First-principles data

With PBEsol, we obtain for the UFe2Si2(100) surface [I4/mmm] (film 7.8 angstroms in thickness) (remark: doubtful) a total magnetic moment per atom of 0.1 μ_B/atom.

Calculations on the (100) surface of NbNiSi2 [P4/nmm] (7.1 Å film) with PBEsol yield a total magnetic moment per atom of 0.0 μ_B/atom.

With PBEsol, we obtain for the CaMnF6(010) surface [C2/m] (film 5.7 angstroms in thickness) a total magnetic moment per atom of 0.4 μ_B/atom.

Calculations on the Co2AgAl(11-20) surface [P-6m2] (film 8.0 angstroms in thickness) with HSE06 (remark: doubtful: the run may have ended in a false, metastable or unconverged electronic or spin state) yield a total magnetic moment per atom of 0.9 μ_B/atom.

Calculations on the (010) surface of SrVO3 [P21/m] (5.9 Å film) with LDA yield a total magnetic moment per atom of 0.2 μ_B/atom.

With LDA+U, we obtain for ScIn2CrO6 [R3] a total magnetic moment per atom of 0.3 μ_B/atom.

Calculations on the Fe4Pt3Ni(110) surface [P4/mmm] (film 3.8 angstroms in thickness) with PBEsol yield a total magnetic moment per atom of 1.8 μ_B/atom.

Calculations on a (001) film of CaRuO3 (about 8 Å thick) with r2SCAN yield a total magnetic moment per atom of 0.4 μ_B/atom.